Calculations on a C atom (in CH2O; bonded to 2 H and O, and to C of the surface) of reacted HCHO (turned into C2H5O (with CH3 from the slab, on Si)) on α-cristobalite SiO2 (101) with a trimethylsiloxy grafting density of 2.4 nm⁻² and a surface OH density of 2.4 nm⁻² (adsorbate coverage of 0.61 per nm²) with r²SCAN ΔSCF on r²SCAN+rVV10 geometries (remark: not checked against measurements; one of several forms of this termination; other products may be lower) yield a ΔEB(C 1s) relative to gaseous HCHO (reference C bound to 2 H and O) of -3.18 eV, a carbon 1s initial-state core-level shift relative to C bonded to 2 H and O in gaseous HCHO of -1.28 eV and a relaxation part of the C 1s core-level binding-energy shift relative to C with 2 H and O neighbors in isolated gas-phase HCHO of -1.90 eV.